crystal	theory	result
R-3m HgIn(10-14)/Pn-3m SiC2N4(111)	r2SCAN+rVV10	shortest distance across 2.27 Å; interface dipole -0.206 eV
P6_3/mcm Zr5Si3(10-10)/P6_3mc GaN(11-20)	r2SCAN+rVV10	shortest distance across 2.37 Å; interface dipole -0.772 eV
P4/mbm YB4(110)/Cmcm Ta3N5(001)	r2SCAN+rVV10	shortest distance across 1.51 Å; interface dipole -0.416 eV
P2_1/c Ag2SiS3(10-1)/Fd-3m Si(111)	r2SCAN+rVV10	shortest distance across 2.20 Å
I41/amd Sn(100) on I-42d ZnSnAs2(110), fit 3	r2SCAN+rVV10	shortest distance across 2.71 Å; interface dipole -0.713 eV
Pnma Ni2Si(101)/I4/mmm RbAgO(110)	r2SCAN+rVV10	shortest distance across 1.67 Å; interface dipole 3.06 eV
Fm-3m Cu(110)/Pnnm PtO2(100), coincidence cell 2	r2SCAN+rVV10	shortest distance across 1.86 Å; interface dipole -2.52 eV
Fm-3m Au(111)/C2/c GdNbO4(010)	r2SCAN+rVV10	shortest distance across 2.50 Å; interface dipole 0.554 eV
Fm-3m Ni(100)/Fm-3m LiBr(100)	r2SCAN+rVV10	shortest distance across 2.61 Å; interface dipole 1.71 eV
Pm-3m MgAg(110)/I4mm BaSrTi2O6(100) [perovskite (110)]	r2SCAN+rVV10	shortest distance across 1.92 Å; interface dipole 0.338 eV
Pm-3m LaPd3(100) on R-3c AlF3(11-20)	r2SCAN+rVV10	shortest distance across 2.37 Å; interface dipole -2.90 eV
I41md NbP(101) on Fddd Ag2SO4(011)	r2SCAN+rVV10	shortest distance across 2.19 Å; interface dipole 0.133 eV
P6/mmm NbAu2(10-10)/Pm-3m LaAlO3(110), coincidence cell 2	r2SCAN+rVV10	shortest distance across 2.09 Å; interface dipole 0.891 eV
Fm-3m LaTe(100)/F-43m GaAs(100)	r2SCAN+rVV10	shortest distance across 2.89 Å; interface dipole -1.16 eV
I4/mcm CuAl2(101)/P2_1/m HfSe3(101)	r2SCAN+rVV10	shortest distance across 2.34 Å; interface dipole -0.808 eV
Fm-3m ScAs(100) on I4/mmm BaO2(001)	r2SCAN+rVV10	shortest distance across 2.27 Å; interface dipole 2.24 eV
I4/mcm Ta2Ni(211) on Pm-3m RbCaF3(100)	r2SCAN+rVV10	shortest distance across 2.06 Å; interface dipole 2.92 eV
P63/mcm Ti5Si3(10-10) on Pbcn CaNb2O6(010)	r2SCAN+rVV10	shortest distance across 1.88 Å; interface dipole -0.368 eV
Cmcm TaB(010)/Fm-3m SrTe(100)	r2SCAN+rVV10	shortest distance across 2.85 Å; interface dipole 1.93 eV
Fm-3m Ag(111)/P-3m1 Ag2BaS2(0001)	r2SCAN+rVV10	shortest distance across 2.70 Å; interface dipole 0.332 eV
Fm-3m Ca(100)/Fm-3m BaO(100)	r2SCAN+rVV10	shortest distance across 2.28 Å; interface dipole 1.96 eV
Cmcm YGe(001)/P4mm BaTiO3(110), coincidence cell 4	r2SCAN+rVV10	shortest distance across 2.10 Å; interface dipole -0.378 eV
P-3m1 Ta2C(0001)/P6_3/mmc Zr2N2S(0001)	r2SCAN+rVV10	shortest distance across 2.10 Å; interface dipole 1.00 eV
Im-3m Nb(111) on Fm-3m Na2Se(111)	r2SCAN+rVV10	shortest distance across 2.73 Å; interface dipole 2.23 eV
Pnnm CuSe2(010)/R-3c InF3(01-12)	r2SCAN+rVV10	shortest distance across 1.97 Å; interface dipole -0.222 eV
P6_3/mmc Nb2AlC(0001)/R-3m Ge4As2Te7(0001)	r2SCAN+rVV10	shortest distance across 2.71 Å; interface dipole 0.303 eV
P6_3/mmc Ti(0001)/P6_3/m Si3N4(10-10)	r2SCAN+rVV10	shortest distance across 2.16 Å; interface dipole -0.416 eV
P63/m LaBr3(10-10) on Pnma MgB4(001)	r2SCAN+rVV10	shortest distance across 2.49 Å; interface dipole 0.314 eV
Pnma HfSi(001)/P2_1/m Zn3Mo2O9(001)	r2SCAN+rVV10	shortest distance across 2.03 Å; interface dipole -0.601 eV
Pbcn W2C(101)/P-1 Fe3Al2Si3(001)	r2SCAN+rVV10	shortest distance across 2.14 Å; interface dipole -0.299 eV
Pm-3m YZn(100)/R-3c LaAlO3(01-12)	r2SCAN+rVV10	shortest distance across 2.11 Å
Fm-3m TiN(100)/Fm-3m Cs2GeF6(110)	r2SCAN+rVV10	shortest distance across 2.24 Å; interface dipole 0.677 eV